r2SCAN-D4/SMD//B3LYP-D4 predicts that the aqueous oxidation of the Si-Si bond of SiH(OSiH3)2-SiH3 (a cluster model of silicon's native oxide) by HO2⁻ (extra explicit H2O: 3, etchant: 1 mol/L, reaction type: multistep oxidation) (remark: this method missed its lab check) has a Gibbs free energy barrier at 25 °C (largest rise from the reactants or any preceding minimum) of 16.4 kJ/mol and a log10 of the Eyring rate constant per bond (s⁻¹) at 25 °C and 1 M etchant of 9.9.
LC-ωPBE-D3(BJ)/SMD//B3LYP-D4 gives the H3PO4-assisted Si-N hydrolysis step in aqueous etching of SiCN (modeled by the Si(OH)3-N(CH3)SiH3 cluster) (3 additional explicit water molecules, 1 M etchant, associative mechanism) (remark: this method missed its lab check; another of the molecules may react from a side branch more easily; ωB97M-V's Si-N barriers are far below those from measured etch rates) a Gibbs free energy barrier at 25 °C (largest rise from the reactants or any preceding minimum) of 33.4 kJ/mol and a log10 of the Eyring rate constant per bond (s⁻¹) at 25 °C and 1 M etchant of 7.0.
DLPNO-CCSD(T)/CBS//B3LYP-D4 plus ωB97M-V/SMD solvation predicts that Si–Cl bond cleavage by F⁻ in Si(SiH3)3–Cl (a cluster model of halogen-etched silicon) in aqueous solution (3 additional explicit water molecules, 1 M etchant, associative mechanism) (remark: this method missed its lab check; rough, as its top isn't a saddle) has a Gibbs free energy barrier at 25 °C (largest rise from the reactants or any preceding minimum) of 37.7 kJ/mol and a log10 of the Eyring rate constant per bond (s⁻¹) at 25 °C and 1 M etchant of 6.2.
r2SCAN-D4/SMD//B3LYP-D4 gives the oxidative attack of H2O2 on the In–P bond of the In(OH)2(H2O)–PH2 cluster model of InP in water (4 extra explicit H2O, [etchant] = 1 M, multistep oxidation, not the lowest path found) (remark: this method missed its lab check; the metal has fewer neighbors than in many solids, so may react far more easily than its film; the metal may hold too few waters; ωB97M-V's barriers on metals are below measured ones) a Gibbs free energy barrier at 25 °C (largest rise from the reactants or any preceding minimum) of 69.0 kJ/mol.
r2SCAN-D4/SMD//B3LYP-D4 gives the reaction of the H2PO4⁻ anion with Si(OSiH3)3–OSiH3 (model compound for SiO2) that cleaves the Si–O linkage in water (3 additional explicit water molecules, 1 M etchant, associative mechanism) (remark: this method missed its lab check) a Gibbs free energy barrier at 25 °C (largest rise from the reactants or any preceding minimum) of 58.3 kJ/mol and a log10 of the Eyring rate constant per bond (s⁻¹) at 25 °C and 1 M etchant of 2.6.
ωB97M-V/C-PCM//B3LYP-D4 predicts that H3PO4-assisted hydrolysis of the Si–O bond in SiF3-OTi(OH)3 (titanium silicate cluster model) in aqueous solution (3 additional explicit water molecules, 1 M etchant, associative mechanism) (remark: this method missed its lab check; the metal has fewer neighbors than in many solids, so may react far more easily than its film; the metal may hold too few waters; forms with a further bridge, which can be much lower, were left out) has an activation free energy at 25 °C (largest rise from the reactants or any earlier minimum, on or off the pathway) of 62.5 kJ/mol and a log10 of the Eyring rate constant per bond (s⁻¹) at 25 °C and 1 M etchant of 1.8.
ωB97M-V/C-PCM//B3LYP-D4 gives the oxidation of the Ge–H bond in the SiGe cluster model Ge(SiH3)2(OH)–H by H2O2 in aqueous solution (extra explicit H2O: 3, etchant: 1 mol/L, reaction type: multistep oxidation) (remark: this method missed its lab check; probably too high, as this functional overestimates saddles with a long O-O bond; ωB97M-V's barriers for Ge and SiGe are far above those from measured etch rates) a Gibbs free energy barrier at 25 °C (largest rise from the reactants or any preceding minimum) of 155.0 kJ/mol and a log10 of the Eyring rate constant per bond (s⁻¹) at 25 °C and 1 M etchant of -14.4.
ωB97M-V/SMD//B3LYP-D4 gives the aqueous cleavage of the Sn-O bond of Sn(OH)-OSnOH (a cluster model of SnO) by H3PO4 (3 further explicit waters, etchant at 1 mol/L, a path on which the metal first binds the new group) (remark: this method missed its lab check; rough, as its top isn't a saddle; the metal has fewer neighbors than in many solids, so may react far more easily than its film; the metal may hold too few waters; ωB97M-V's barriers on metals are below measured ones; forms with a further bridge, which can be much lower, were left out) a Gibbs free energy barrier at 25 °C (largest rise from the reactants or any preceding minimum) of 28.5 kJ/mol and a log10 of the Eyring rate constant per bond (s⁻¹) at 25 °C and 1 M etchant of 7.8.